DFT results

Crystal & Space group & Functional & Result \\
\hline
Ag2SiS3 & Cc & DFT (r2SCAN) & silver 4d occupation number per atom 9.9; centre of gravity of the occupied Ag 4d states with respect to the top of the valence band -3.01 eV; silicon 3p occupation number per atom 2.2; sulfur 3p occupation number per atom 4.8; centre of gravity of the occupied S 3p states with respect to the top of the valence band -3.31 eV \\
Ac3US7 & Cmcm & r2SCAN+rVV10 & actinium 6d occupation number per atom 1.7; actinium 5f occupation number per atom 0.5; centre of gravity of the occupied Ac 5f states with respect to the top of the valence band -2.44 eV; uranium 6d occupation number per atom 2.6; uranium 5f occupation number per atom 2.8; centre of gravity of the occupied U 5f states with respect to the top of the valence band -0.90 eV \\
Ce$_2$TaS$_6$ & P2$_1$/c & DFT (r2SCAN) & cerium 5d occupation number per atom 1.9; cerium 4f occupation number per atom 1.1; occupied Ce 4f band center relative to the Fermi level -0.85 eV; tantalum 5d occupation number per atom 3.5; sulfur 3p occupation number per atom 4.5; occupied S 3p band center relative to the Fermi level -2.68 eV \\
CuIn$_2$PSe$_2$ & I$\bar{4}$m2 & r2SCAN+rVV10 & copper 3d occupation number per atom 9.8; centre of gravity of the occupied Cu 3d states with respect to the top of the valence band -1.70 eV; indium 5s occupation number per atom 1.0; centre of gravity of the occupied In 5s states with respect to the top of the valence band -6.69 eV; indium 5p occupation number per atom 1.6; phosphorus 3p occupation number per atom 3.9 \\
Bi$_2$FeTiO$_6$ & Pm & r2SCAN+U & titanium 3d occupation number per atom 1.9; centre of gravity of the occupied Ti 3d states with respect to the top of the valence band -4.64 eV; oxygen 2p occupation number per atom 5.0; centre of gravity of the occupied O 2p states with respect to the top of the valence band -4.08 eV \\
BaGa$_2$Se$_4$ & Cccm & r2SCAN+rVV10 & barium 5p occupation number per atom 6.0; centre of gravity of the occupied Ba 5p states with respect to the top of the valence band -12.13 eV; gallium 4s occupation number per atom 1.0; centre of gravity of the occupied Ga 4s states with respect to the top of the valence band -6.51 eV; gallium 4p occupation number per atom 1.7; selenium 4p occupation number per atom 4.7 \\
Cs3GeAsSe5 & P21/c & r2SCAN+rVV10 & cesium 5p occupation number per atom 6.0; centre of gravity of the occupied Cs 5p states with respect to the top of the valence band -7.80 eV; germanium 4s occupation number per atom 1.3; centre of gravity of the occupied Ge 4s states with respect to the top of the valence band -9.00 eV; germanium 4p occupation number per atom 2.3; arsenic 4s occupation number per atom 1.8 \\
Ni$_2$RhS$_4$ & Imma & DFT (r2SCAN) & nickel 3d occupation number per atom 8.6; occupied Ni 3d band center relative to the Fermi level -2.46 eV; rhodium 4d occupation number per atom 7.8; occupied Rh 4d band center relative to the Fermi level -3.10 eV; sulfur 3p occupation number per atom 4.5; occupied S 3p band center relative to the Fermi level -4.34 eV \\
Ba2TeO5 & C2 & DFT (r2SCAN) & oxygen 2p occupation number per atom 5.2; centre of gravity of the occupied O 2p states with respect to the top of the valence band -1.77 eV \\
NaGaS$_2$ & I$\bar{4}$2d & DFT (r2SCAN) & gallium 4s occupation number per atom 0.9; centre of gravity of the occupied Ga 4s states with respect to the top of the valence band -7.22 eV; gallium 4p occupation number per atom 1.7; sulfur 3p occupation number per atom 4.8; centre of gravity of the occupied S 3p states with respect to the top of the valence band -1.71 eV \\
Ac$_2$MgNpS$_6$ & P2$_1$/c & r2SCAN+rVV10 & sulfur 3p occupation number per atom 4.7; centre of gravity of the occupied S 3p states with respect to the top of the valence band -2.10 eV \\
Ti6InSi & P-6m2 & DFT (r2SCAN) & silicon 3p occupation number per atom 3.3; occupied Si 3p band center relative to the Fermi level -3.20 eV \\